Simulation summary

Crystal; Space group; Functional; Bulk modulus [GPa]
Cd4ZnSe5; Imm2, orthorhombic; DFT-PBE; 47
CsYOS; Pmm2, orthorhombic; MACE-MPA-0 (machine-learned potential); 39